First-principles data

| crystal | system | method | remark | result |
|---|---|---|---|---|
| isolated neutral C–Ne diatomic system | lowest-energy electronic solution found, vs. two non-interacting atoms | scalar-relativistic r²SCAN | not checked against measurements | V(r = 0.07 Å) 7914.7 eV; V(r = 0.1 Å) 4734.2 eV; V(r = 0.125 Å) 3328.5 eV; V(r = 0.15 Å) 2444.5 eV; V(r = 0.2 Å) 1451.2 eV; V(r = 0.25 Å) 953.1 eV |
| isolated neutral Ca–Fe diatomic system | lowest-energy electronic solution found, vs. two non-interacting atoms | scalar-relativistic Hartree-Fock | not checked against measurements | V(r = 0.2 Å) 9813.9 eV; V(r = 0.25 Å) 6104.5 eV; V(r = 0.3 Å) 3936.9 eV; V(r = 0.35 Å) 2634.2 eV; V(r = 0.4 Å) 1837.3 eV; V(r = 0.45 Å) 1333.5 eV |